According to HISS, interstitial H near the interface of amorphous Al2O3 on bixbyite In2O3(001) (2.1 Å into the bixbyite In2O3 from interface 1, bonded to 1 O at charge +1, bonded to 1 In at charge -1) (remark: one site in one model; one charge is only metastable; not converged with the cell's size; its depth differs with its charge; the same calculation in HSE06 missed its lab check) has an E(+1/-1) − E$_{V}$ in bixbyite In$_{2}$O$_{3}$ of 4.38 eV.